First-principles data

gaseous AlH(CH3)F was studied in PBE0-D3(BJ), where its dipole moment equals 1.87 D, its HOMO energy equals -8.32 eV, its calculated HOMO-LUMO gap equals 7.41 eV, its zero-point energy equals 116.4 kJ/mol and its standard entropy at 298 K equals 299 J/(mol K). gaseous AlOCl (name: chlorooxoaluminium) was studied in ωB97M-V without VV10//ωB97X-D3(BJ), where its dipole moment equals 4.25 D.